{"compound": "Zr2Cu2Zn", "space_group": "No. 127", "system": "indium substituting for zinc, 1 out of 6", "method": "PBEsol", "substitution energy [eV]": -0.63}
{"compound": "Cs2NaNbOF5", "space_group": "No. 107", "system": "tantalum substituting for niobium, 1 out of 4", "method": "PBEsol", "remark": "doubtful: two programs disagree under PBEsol", "substitution energy [eV]": 0.08}
{"compound": "MgZn2O3", "space_group": "No. 156", "system": "silver substituting for zinc (site 4 of 4), 1 out of 16", "method": "PET-OMat-S (machine-learned potential)", "substitution energy [eV]": 3.57}
{"compound": "monoclinic Nb6C5", "system": "silver substituting for niobium (site 2 of 2), 1 out of 18", "method": "HSE06", "substitution energy [eV]": 5.04}
{"compound": "Cu2HfSe3", "space_group": "No. 2", "system": "phosphorus substituting for selenium (next to 3 Cu and 3 Hf), 1 out of 12", "method": "MS-B86bl", "remark": "doubtful: it includes the strain energy of another functional's geometry", "substitution energy [eV]": 0.90}
{"compound": "HfZrTaSe6", "space_group": "No. 156", "system": "tellurium substituting for selenium (site 2 of 6), 1 out of 24", "method": "rVV10", "substitution energy [eV]": 0.91}
{"compound": "Cu2ZnSnS4", "space_group": "I-42m", "system": "W substituting for Sn, 1 in 5", "method": "optB86b-vdW", "remark": "doubtful: it includes the strain energy of another functional's geometry", "substitution energy [eV]": 1.45}
{"compound": "TiN3Cl3", "space_group": "No. 2", "system": "tellurium substituting for chlorine (site 2 of 3), 1 out of 12", "method": "HSE06+D3(BJ)", "substitution energy [eV]": 3.12}
{"compound": "Mo3Ru", "space_group": "No. 223", "system": "silver substituting for ruthenium, 1 out of 8", "method": "r2SCAN", "substitution energy [eV]": 1.64}
{"compound": "NbCo2", "space_group": "No. 227", "system": "sodium substituting for niobium, 1 out of 8", "method": "HSE06", "remark": "doubtful: it includes the strain energy of another functional's geometry", "substitution energy [eV]": -7.29}
{"compound": "Ti3Zn3N", "space_group": "Fd-3m", "system": "Zr substituting for Ti, 1 in 12", "method": "HSE06", "substitution energy [eV]": 0.08}
{"compound": "barium chromate(V)", "space_group": "No. 166", "system": "iron substituting for chromium, 1 out of 4", "method": "r2SCAN", "remark": "doubtful: it includes the strain energy of another functional's geometry", "substitution energy [eV]": 2.89}
{"compound": "In4Au3SnBi", "space_group": "No. 156", "system": "germanium substituting for indium (site 4 of 4), 1 out of 16", "method": "PET-MAD-S 1.6 (machine-learned potential)", "substitution energy [eV]": 0.79}
{"compound": "Ga2Te5", "space_group": "I4/m", "system": "Pb substituting for Ga, 1 in 16", "method": "PBEsol", "substitution energy [eV]": 0.99}
{"compound": "V3B2", "space_group": "No. 127", "system": "germanium substituting for vanadium (12-fold site), 1 out of 18", "method": "PBEsol", "substitution energy [eV]": 1.05}
{"compound": "θ-Al2O3", "space_group": "C2/m", "system": "Cr substituting for Al (6-fold site), 1 in 12", "method": "GAM", "remark": "doubtful: it includes the strain energy of another functional's geometry", "substitution energy [eV]": 1.97}
{"compound": "α-yttrium trialuminide", "system": "silicon substituting for aluminum, 1 out of 18", "method": "SevenNet-l3i5 (machine-learned potential)", "substitution energy [eV]": -0.31}
{"compound": "Pt7Cu", "space_group": "No. 225", "system": "gold substituting for platinum (next to 12 Pt), 1 out of 28", "method": "PBEsol", "substitution energy [eV]": 0.55}
{"compound": "davemaoite (calcium metasilicate)", "space_group": "No. 221", "system": "rhenium substituting for silicon, 1 out of 8", "method": "vdW-DF2", "substitution energy [eV]": 4.38}
{"compound": "NiZrGeAs", "space_group": "No. 129", "system": "platinum substituting for nickel, 1 out of 8", "method": "PET-OMat-S (machine-learned potential)", "substitution energy [eV]": 0.40}
{"compound": "Ge2SiC", "space_group": "No. 6", "system": "gallium substituting for silicon (next to 3 C), 1 out of 6", "method": "r²SCAN+rVV10", "remark": "doubtful: it includes the strain energy of another functional's geometry", "substitution energy [eV]": -0.16}
{"compound": "Ta3Nb2TiC6", "space_group": "No. 2", "system": "boron substituting for carbon (next to 2 Nb, 3 Ta and 1 Ti), 1 out of 12", "method": "HSE06", "substitution energy [eV]": 0.17}
{"compound": "Si4C", "space_group": "No. 44", "system": "bismuth substituting for silicon (site 2 of 5), 1 out of 40", "method": "BEEF-vdW", "remark": "doubtful: it includes the strain energy of another functional's geometry", "substitution energy [eV]": 3.33}
{"compound": "Ti5Se4", "space_group": "No. 87", "system": "platinum substituting for titanium (12-fold site), 1 out of 15", "method": "r2SCAN", "substitution energy [eV]": 0.29}